Task: estimate the r²SCAN+rVV10 result for a (100)-oriented surface of TaCo5 (space group Cmmm) (5.3 Å film).
Answer: work function Φ 4.53 eV

Task: estimate the r²SCAN+SOC result for a (0001)-oriented surface of TaZn3 (space group P63/mmc) (15.5 Å film).
Answer: work function Φ 4.30 eV